r2SCAN+U predicts that Sr2FeO3F (P4/nmm) has a Wulff shape elongation of 1, a flatness of the Wulff construction of 1.495, a Wulff-shape surface energy Σγ_hkl A_hkl/ΣA_hkl of 0.75 J m-2 and an energy of formation for a particle 5 nanometres in size of -2.821 eV atom⁻¹.
r2SCAN meta-GGA predicts that Zr2TiC2 (C2/m) has a Wulff shape elongation of 1.09, a flatness of the Wulff construction of 1.03, a dominant facet family's share of the equilibrium crystal shape (ECS) area of 34 %, a Wulff-shape surface energy Σγ_hkl A_hkl/ΣA_hkl of 1.89 J m-2, an energy of formation for a particle 5 nanometres in size of -0.583 eV atom⁻¹ and a sphericity of the Wulff shape of 0.85.
r2SCAN+rVV10 gives TiNi3Al2 (P-3m1) a Wulff shape elongation of 1, a flatness of the Wulff construction of 1.02, a Wulff-shape surface energy Σγ_hkl A_hkl/ΣA_hkl of 2.14 J m-2 and an energy of formation for a particle 5 nanometres in size of -0.420 eV atom⁻¹.
r2SCAN meta-GGA predicts that NiTi6N4 (Cmcm) has a Wulff shape elongation of 1.22, a flatness of the Wulff construction of 1.05, a dominant facet family's share of the equilibrium crystal shape (ECS) area of 49.5 %, a Wulff-shape surface energy Σγ_hkl A_hkl/ΣA_hkl of 2.05 J m-2, an energy of formation for a particle 5 nanometres in size of -1.380 eV atom⁻¹ and a sphericity of the Wulff shape of 0.87.
r2SCAN meta-GGA predicts that natrite (disodium carbonate) has a Wulff shape elongation of 1.17, a flatness of the Wulff construction of 1.27, a dominant facet family's share of the equilibrium crystal shape (ECS) area of 25 %, a Wulff-shape surface energy Σγ_hkl A_hkl/ΣA_hkl of 0.477 J m-2, an energy of formation for a particle 5 nanometres in size of -1.832 eV atom⁻¹ and a sphericity of the Wulff shape of 0.93.
r2SCAN+rVV10 predicts that CeInSb2 (C222_1) (remark: with most of the surface rearranged) has a Wulff shape elongation of 1.04, a flatness of the Wulff construction of 1.018, a dominant facet family's share of the equilibrium crystal shape (ECS) area of 23 %, a Wulff-shape surface energy Σγ_hkl A_hkl/ΣA_hkl of 0.84 J m-2, an energy of formation for a particle 5 nanometres in size of -0.564 eV atom⁻¹ and a sphericity of the Wulff shape of 0.95.
r2SCAN+D4 gives As8Se3 (R-3m) a Wulff shape elongation of 1, a flatness of the Wulff construction of 2.97, a dominant facet family's share of the equilibrium crystal shape (ECS) area of 60 %, a Wulff-shape surface energy Σγ_hkl A_hkl/ΣA_hkl of 0.31 J m-2, an energy of formation for a particle 5 nanometres in size of 0.032 eV atom⁻¹ and a sphericity of the Wulff shape of 0.75.
r2SCAN+rVV10 gives Ga2GeTe (I-42d) a Wulff shape elongation of 1.04, a flatness of the Wulff construction of 1, a dominant facet family's share of the equilibrium crystal shape (ECS) area of 38 %, a Wulff-shape surface energy Σγ_hkl A_hkl/ΣA_hkl of 0.76 J m-2, an energy of formation for a particle 5 nanometres in size of -0.069 eV atom⁻¹ and a sphericity of the Wulff shape of 0.96.